| Formula | Symmetry | System | Theory | Result |
|---|---|---|---|---|
| cubic Ag7AsSe2S4 | P2_13 | temperature: 300 | Boltzmann equation in r2SCAN | mean fractional phonon linewidth ⟨Γ/ω⟩ at T = 300 K from r²SCAN 24.0 % |
| monoclinic Pb3BiNiNb3O13 | Cc | temperature: 300 | Boltzmann equation in r2SCAN | mean fractional phonon linewidth ⟨Γ/ω⟩ at T = 300 K from r²SCAN 6.1 %; proportion of the phonon thermal conductivity due to interband tunnelling at 300 K in r2SCAN 74 % |
| monoclinic Mg3Sb2 (magnesium antimonide) | P2/m | temperature: 300 | Boltzmann equation in r2SCAN | mean fractional phonon linewidth ⟨Γ/ω⟩ at T = 300 K from r²SCAN 8.3 % |
| trigonal ZnWN2 | P3m1 | temperature: 300 | Boltzmann equation in r2SCAN | mean fractional phonon linewidth ⟨Γ/ω⟩ at T = 300 K from r²SCAN 1.4 %; fractional contribution of intermode tunnelling to κ_ph at T = 300 K from the phonon Boltzmann equation in r2SCAN 1.31 % |
| orthorhombic VF2 (vanadium(II) fluoride) | Pbca | temperature: 300 | Boltzmann equation in r2SCAN | mean fractional phonon linewidth ⟨Γ/ω⟩ at T = 300 K from r²SCAN 1.2 %; fractional contribution of intermode tunnelling to κ_ph at T = 300 K from the phonon Boltzmann equation in r2SCAN 5.96 % |
| orthorhombic CuHgInTe3 | P222_1 | temperature: 300 | Boltzmann equation in r2SCAN | mean fractional phonon linewidth ⟨Γ/ω⟩ at T = 300 K from r²SCAN 3.8 %; fractional contribution of intermode tunnelling to κ_ph at T = 300 K from the phonon Boltzmann equation in r2SCAN 13.12 % |